Computed values

r2SCAN+rVV10//rev-vdW-DF2 run on elementary step Si₂H₆(ads) + Br(ads) → SiH₃SiH₂(ads) + HBr(ads) on ScSi(010) (Sc/Si termination, axes c < a < b) (remark: not checked against measurements) finished: reaction energy for separately adsorbed reactants and products = 2.45 eV
ωB97M-V/C-PCM//B3LYP-D4 run on HCl-mediated oxidation of the Si-H linkage of cluster Si(GeH₃)₃-H (SiGe model) by H₂O₂ in H2O, 1 mol dm⁻³ preassociated etchant, 3 further water molecules treated explicitly, oxidation in one elementary step (remark: this method missed its lab check; probably too high, as this functional overestimates saddles with a long O-O bond) finished: largest free energy barrier at 25 °C measured from the reactants or any preceding minimum = 140.1 kJ/mol, log10 of the pseudo-first-order Eyring rate constant per bond in s⁻¹ at 25 °C and 1 mol/L preassociated etchant = -11.8
r²SCAN run on 3C-SiC (space group F-43m), F on C's site, net spin 1 μB at charge +2 and 0 μB at charge +1 (remark: this method missed its lab check) finished: (2+/+) CTL above the VBM = 0.89 eV, (2+/+) CTL below the CBM = 0.83 eV
DD-r2SCAN run on cassiterite (tin dioxide), substitutional indium impurity at the tin site, net spin moment: 2 μB for charge +1, 1 μB for charge 0 finished: (+/0) CTL above the VBM = 0.93 eV, (+/0) CTL below the CBM = 3.05 eV
HSE06 run on α-alumina (space group R3̄c), substitutional chlorine impurity at the oxygen site paired with a substitutional zirconium impurity at the aluminum site, charge-state-specific ground-state geometry (remark: the pair may not be bound; the supercell may bias an open shell's anisotropy; not checked against measurements) finished: Fermi level above E_V at which the stable charge state changes between +2 and +1, for a hydrostatic volume change of -1.5% = 5.510 eV, Fermi level above E_V at which the stable charge state changes between +2 and +1, for a hydrostatic volume change of +1.5% = 5.447 eV, thermodynamic transition level ε(+2/+1) relative to the valence band maximum under -2% biaxial strain in the (001) plane = 5.453 eV, thermodynamic transition level ε(+2/+1) relative to the valence band maximum under +2% biaxial strain in the (001) plane = 5.279 eV, thermodynamic transition level (+2/+1) relative to the valence band maximum, uniaxial stress along [100] giving -1% strain, energetically preferred orientation = 5.479 eV, thermodynamic transition level (+2/+1) relative to the valence band maximum, uniaxial stress along [100] giving +1% strain, energetically preferred orientation = 5.454 eV
r2SCAN on r2SCAN+rVV10 geometries run on OH-terminated m-HfO₂(001) (7.6 bridging OH nm⁻²), N atom (bonded to 2 H and N, and to Hf of the surface) of intact adsorbed N2H4, coverage = 0.95/nm2 finished: ground-state q_Bader(N) = -0.84 e, Bader charge on core-ionised N, counting the hole's positive charge = -0.95 e, number of electrons gained by the adsorbate on core-hole formation from Bader analysis, which overestimates the charge transfer = 0.22
r2SCAN+rVV10 run on T-phase (P42/nmc) ZrO₂ (101) film with 6 layers of metal ions and vacuum on both sides, bare slab, Nd-doped in the central layers, 2 Zr replaced and 1 O removed per 45 Å² cell, indexed to a 3.6 × 3.6 × 5.2 Å cell (remark: not checked against measurements; the doped film is only metastable) finished: ⟨ECoN⟩ of Nd = 7.75, average bond length d_avg at the Nd site = 2.405 angstrom, ⟨q_Bader⟩ of Nd = 2.17 e, nearest-neighbor Nd–Nd distance = 3.59 angstrom, minimum distance between Nd and the oxygen vacancy = 4.05 angstrom, mean Δ(bond vector) far from dopants = 0.15 angstrom
ωB97M-V/SMD//B3LYP-D4 run on first transition state in the aqueous cleavage of the Ge-Ge bond of Ge(OH)2-Ge on an edge of a ten-atom cage cut from germanium and capped with H, as on a (100) face (a cluster model of germanium) by F⁻, 3 further explicit waters, etchant at 1 mol/L, associative path; at this point: Ge-F forms finished: bond order (Wiberg) of the Ge–Ge linkage to the departing fragment = 0.85, q_IAO(central Ge) = 1.03 e, IAO charge on the leaving Ge = -0.06 e, WBI(Ge–F, forming) = 0.21